Calculated properties

DFT-HSE06 gives an O vacancy plus H close to the interface between monoclinic-phase HfO2(001) and amorphous SiO2 (0.2 Å into the monoclinic HfO2 from interface 1) (remark: one site in one model; shallow levels aren't counted; the passivant doesn't stay bonded at the defect; the defect moves or rebonds away from this site; includes a wider rearrangement of the stack; its depth differs with its charge) a most stable charge state for EF at the valence band maximum of monoclinic HfO2 of 3 e and a stable charge state at EF = E_CBM of monoclinic HfO2 of -1 e.